Calculated properties

We ran crystal optics for second-harmonic generation (r2SCAN's bands, shifted to HSE06's gap) on MgHfO3 (R3c) (wavelength: 1550) and found that its walk-off angle ρ for the best phase-matched direction at 1550 nm is 0.6 degrees, its birefringence Δn at 1550 nm is 0.022 and its shortest wavelength generated by phase-matched frequency doubling is 589 nm.
When Bi2MoO6 (Pca21) (wavelength: 1550) is calculated with crystal optics for second-harmonic generation (r2SCAN's bands, shifted to HSE06's gap), the walk-off angle ρ for the best phase-matched direction at 1550 nm is 1.7 degrees, the birefringence Δn at 1550 nm is 0.080 and the shortest wavelength generated by phase-matched frequency doubling is 535 nm.